Calculated properties

[r²SCAN] Ba2Mn2Co4Ni4Be3Si3As4 (I4/mmm): density = 6.53 g cm⁻³, energy above the lowest-energy combination of other phases = 35 meV per atom, cohesive energy of the solid = 4.50 eV per atom, DOS at the Fermi level = 0.37 per eV per atom